DFT results

r2SCAN+rVV10 run on Ba2SrZrW2O5N4 (Cc, #9), (010) face finished: ionisation potential from a semi-local functional = 1.41 eV, electron affinity χ from a semilocal functional = 0.20 eV
r2SCAN+rVV10 run on lead titanium tin oxide (PbTiSnO6) (P21/c, #14), (131) face (remark: about 0.3 eV less on a face of like energy) finished: ionisation potential from a semi-local functional = 7.90 eV, electron affinity χ from a semilocal functional = 5.96 eV
r2SCAN+rVV10 run on Y2O2(CO3) (Cmcm), (110) surface finished: ionisation potential from a semi-local functional = 6.84 eV, electron affinity χ from a semilocal functional = 2.06 eV
r2SCAN+rVV10 run on zinc gold fluoride (ZnAuF7) (Pmma, #51), (001) face finished: ionisation potential from a semi-local functional = 9.91 eV, electron affinity χ from a semilocal functional = 8.35 eV